Computed values

compound; space group; system; functional; remark; result
A-type lanthanum oxide; -; aluminum atom occupying a lanthanum lattice site neighboring a germanium atom occupying a lanthanum lattice site, charge -3, atom: Al with 4 O at 1.76 to 1.80 Å, part of the defect; r²SCAN ΔSCF; such values missed their lab check, which had only other elements; "Al 2p core-level binding energy shift relative to substitutional Al on the La site in charge state 0 -0.46 eV; initial-state contribution to the Al 2p core-level shift relative to substitutional Al on the La site in charge state 0 -0.42 eV; final-state contribution to the Al 2p core-level shift relative to Al on the La site in charge state 0 -0.04 eV"
gallium interstitial close to the amorphous Al2O3/amorphous InGa3Zn2O8 interface; -; 2.3 Å into the amorphous InGa3Zn2O8 from interface 1, bonded to 4 O at charge +3; r²SCAN; "one site in one model; shallow levels aren't counted; includes a wider rearrangement of the stack"; q for E_VBM ≤ E_F ≤ E_CBM in a-InGa3Zn2O8 3 e
SiH2Cl2/RuO2(110), clean surface; -; molecularly adsorbed at 0.85 per nm²; vdW-DF2; "the same calculation in r2SCAN+rVV10 missed its lab check; at best metastable, as a reacted form is lower in r2SCAN+rVV10"; adsorption energy, negative when adsorption is favourable -1.01 eV
3C-silicon carbide; #216; boron atom occupying a carbon lattice site neighboring a boron atom occupying a silicon lattice site, 3C polytype, charge +1, spin 1/2, about Cs symmetry, nucleus: Si with 3 C at 1.85 to 1.88 Å and 1 B at 1.99 Å, 1.99 Å from the atom with the most spin, mean of 2 alike; HSE06; "probably depends on the cell's size; the isotropic part lacks core polarization"; "smallest-magnitude principal value of the ²⁹Si hyperfine tensor -14.4 MHz; middle principal silicon-29 HFC value by magnitude 23.2 MHz; ²⁹Si principal hyperfine coupling constant of largest magnitude 24.6 MHz"
cubic iridium (Ir); #225; randomly placed Ga atoms on Ir sites, N_defects/N_sites = 2.9/100; PBEsol; -; "d_min(Ga–Ga) 2.80 Å; closest Ga···Ir contact 2.66 Å; d_min(Ir–Ir) 2.67 Å"
hydroxylated α-cristobalite SiO2(101) (single silanols, 4.9 OH/nm²); -; "band of the antisymmetric Hf-N stretch of N bonded to two C and Hf (mixed with the rock of CH3 bonded to N; symmetric N-C stretch of CH3 bonded to N; one mode per cell) at the reacting site after the step Mg-O-H* + Hf(NMe2)4 → Mg-O-Hf(NMe2)3* + HNMe2 (earlier: MgCp2 binds at O-H and loses Cp as CpH, then H2O replaces the grafted group's Cp with OH, releasing CpH), 1.6 nm² surface cell"; rev-vdW-DF2; "such values missed their lab check in r2SCAN+rVV10; the product may have lower forms"; harmonic frequency ω 528 1/cm
zinc and hafnium co-doped zinc blende Al0.67Sc0.33N, 2.08 at.% Zn and 2.08 at.% Hf on the cation sublattice; -; zero stress, one Al30Sc16HfZnN48 special quasirandom structure (SQS); r²SCAN; not checked against measurements; energy above the wurtzite phase 112.1 meV per formula unit
antimony telluride (Sb2Te3); -; recoiling Te atom, tetradymite structure, 6 bonded Sb neighbours, 140-atom simulation cell, 0 K, lattice from r2SCAN+rVV10, PKA velocity along [0.61 -1 0.39 -0.08], misaligned 37° from the nearest bond direction, straight-line closest approach 1.6 Å to the Te atom 4.0 Å downstream; r²SCAN molecular dynamics; not checked against measurements; displacement threshold energy E_d for creating a stable defect of any kind 19.7 eV
the reaction Al(C2H5)2F* → Al(C2H5)F* + C2H5* on Al-terminated D023-ZrAl3(110); -; -; RPBE//rev-vdW-DF2; -; "activation energy (E_a) relative to the adsorbed reactant state 0.00 eV; transition-state energy referenced to the vapor-phase reactant -0.71 eV"
rutile GeO2; P42/mnm; Cr on Ge's site, charge +1, spin 1/2, about D2h symmetry, nucleus: O with 3 Ge at 1.88 to 1.90 Å, 3.44 Å from the atom with the most spin, mean of 4 alike; r²SCAN on HSE06 geometries; -; "oxygen-17 quadrupole coupling constant (QCC) 7.87 MHz; Voronoi spin population of the atom 0.001 electrons"
β-Si3N4(10-10) with NH2 and NH coverages of 4.5 and 4.5 nm⁻²; -; "etch step (*N)SiF3 + HF(g) → *NH + SiF4(g) (HF breaking the last Si-N back bond, with a neighbouring group of the surface as the proton's relay; once the site has reacted with 2 HF; the site also has a dative bond to *NH2), cell area 1.32 nm²"; HSE06-D3(BJ)//r²SCAN+rVV10 with a CCSD(T) cluster correction; r2SCAN+rVV10 missed its lab check on barriers; "barrier height ΔE‡ above the adsorbed pre-reaction complex 1.58 eV; ΔE_TS vs. isolated reactants 0.83 eV; reverse activation energy relative to the adsorbed products 1.68 eV; max(E_later − E_earlier) over all pairs of states on the reaction pathway, desorption included 1.58 eV"
the reaction SiHCl3* → SiHCl2* + Cl* on Si-terminated CoSi2(111) precovered with 3.4 acac per nm²; -; 1.49 nm² cell, acac: acetylacetonate; harmonic transition-state theory on RPBE//rev-vdW-DF2; "the layer rearranges into a lower form than its reference; the layer has a lower arrangement that the search missed; the barrier may be too high, as the path starts above the reactants' lowest state; counts from the reactant's rearranged layer; the top may be too high, as its layer is in a higher form than the reactant's; the barrier may be too low, as DFT didn't follow the whole path; the reactant is unbound in this method, so this means little"; "log10(k_f/s⁻¹) at 200 °C -16.0; log10(k_f/s⁻¹) at 300 °C -10.9; log10(k_f/s⁻¹) at 400 °C -7.4"